Zr6IrSn (Pm-3); r2SCAN; L*: 84; a* coordinate in CIELAB color space: 4; CIELAB b* (+ yellow, − blue): 4; CIELAB chroma C*: 6
MgZr2Ir2 (P4/mbm); r2SCAN; L*: 74; a* coordinate in CIELAB color space: 0.00; CIELAB b* (+ yellow, − blue): -4; CIELAB chroma C*: 4